Formula, Space group, Case, Theory, Remark, Result, lab value
Ca₂Mn₂AsCl₅, R3̄m, -, r²SCAN+U+rVV10, -, energy of formation -1.88 eV per atom, -
Sr₂GaTaO₆, I4/m, -, r²SCAN+rVV10, -, energy of formation -3.12 eV per atom, -
(0001) Ta₄GaC₃ surface, P3m1, -, r2SCAN, -, surface energy 2.34 J/m², -
K₂NiPdF₆, P4/nbm, -, r²SCAN+U, -, volume 14.0 Å³ per atom, -
ScRe₅B₃, Fmmm, -, r2SCAN, -, shear modulus 156 GPa; Young's modulus 404 GPa, -
CrAsO₄, I4₁md, -, r2SCAN, -, calculated least direct gap 1.02 eV, -
Cu₂BeO₃, I4̄m2, -, r2SCAN, -, volume 9.4 Å³ per atom, -
TaFe₄Ge₂, R3m, -, PBE, -, density 9.88 g/cm³; energy above competing phases 7 meV/atom; cohesive energy 5.22 eV/atom; states at Fermi level 0.43 per eV per atom, -
half-Heusler MnRhSb, -, -, r²SCAN+rVV10, the magnetic order is undecided, largest atomic moment 3.91 μB; magnetisation 0.76 T; size of the spin polarisation at Fermi level 5 %; lead of parallel spins over the best other order 4 meV per magnetic atom, saturation moment per atom 1.21 μB (C1_b half-Heusler)
BaMg5Sb4, Pmmn, -, r²SCAN+rVV10, -, density 4.15 g/cm³; energy above competing phases 30 meV/atom; cohesive energy 2.94 eV/atom, -
LiMg(SO₄)F, P1̄, -, HSE06, -, energy of formation -2.32 eV per atom, -
Co₆Ni, R3̄, transition: Curie, "PBE force theorem, Monte Carlo", -, Curie temperature by the force theorem 1311 K, -
NaBeN, P6₃/mmc, -, r2SCAN, -, electronic permittivity by r2SCAN 4.22, -
MnInGaO4, R3m, -, r²SCAN+U+rVV10, -, density 6.01 g/cm³; energy above competing phases 25 meV/atom, -
Na₅TlO₄, Pmmn, -, r2SCAN, the crystal is unstable, energy to give off O2 3.37 eV per molecule, -
RbPtCrF₆, F4̄3m, -, r²SCAN+U, -, largest atomic moment 2.52 μB; magnetisation 0.41 T; lead of parallel spins over the best other order 31 meV per magnetic atom, -